Computed values

LaNiGa(11-20) (P6_3/mmc), t_film = 4.3 Å
functional: DFT-HSE06
remark: doubtful: it includes the strain energy of another functional's geometry
surface energy per unit area: 1.1 J m⁻²

Pd3Se2(100) (Cmcm), t_film = 5.4 Å
functional: DFT-PBEsol
surface energy per unit area: 0.7 J m⁻²

ordered NiGa0.8Al0.2(110) (P4/mmm), t_film = 6.1 Å
functional: DFT-HSE06
remark: doubtful: it includes the strain energy of another functional's geometry
surface energy per unit area: 1.4 J m⁻²

BaZnGe3(100) (I4mm), t_film = 7.1 Å
functional: DFT-PBEsol
surface energy per unit area: 0.6 J m⁻²

Pd3Te2(010) (Ibam), t_film = 16.4 Å
functional: DFT-PBEsol
surface energy per unit area: 0.5 J m⁻²

CsTlTe (P3m1), (11-20) surface, 12.4 Å film
functional: DFT-r2SCAN
surface energy per unit area: 0.1 J m⁻²

ordered In0.5Al0.5S(010) (Ima2), t_film = 9.0 Å
functional: HISS
remark: doubtful: it includes the strain energy of another functional's geometry
surface energy per unit area: 0.2 J m⁻²

Ba5Ag(101) (P4/mmm), t_film = 8.1 Å
functional: HISS
remark: doubtful: it includes the strain energy of another functional's geometry
surface energy per unit area: 0.4 J m⁻²

Mg5In (Amm2), (100) surface, 4.8 Å film
functional: DFT-PBEsol
surface energy per unit area: 0.8 J m⁻²

Au4Si (C2221), (100) surface, 11.7 Å film
functional: DFT (LDA)
remark: doubtful: it includes the strain energy of another functional's geometry
surface energy per unit area: 1.6 J m⁻²

Pd2AuSi4(10-11) (R-3m), t_film = 10.0 Å
functional: DFT-r2SCAN
surface energy per unit area: 0.9 J m⁻²

Ca3Zn2Si4(010) (C2/m), t_film = 4.1 Å
functional: HSE12s
remark: doubtful: it includes the strain energy of another functional's geometry
surface energy per unit area: 1.0 J m⁻²

In3Se4(110) (C2/m), t_film = 11.4 Å
functional: DFT-HSE06
remark: doubtful: it includes the strain energy of another functional's geometry
surface energy per unit area: 0.2 J m⁻²

BaNb2O6(010) (C2/m), t_film = 7.8 Å
functional: DFT-PBEsol
surface energy per unit area: 0.7 J m⁻²

In2GaAlTe4 (I-42m), (100) surface, 4.1 Å film
functional: PET-OMat-S (machine-learned potential)
surface energy per unit area: 0.2 J m⁻²

La2WMoC3(010) (Cm), t_film = 3.4 Å
functional: HISS
remark: doubtful: it includes the strain energy of another functional's geometry
surface energy per unit area: 1.5 J m⁻²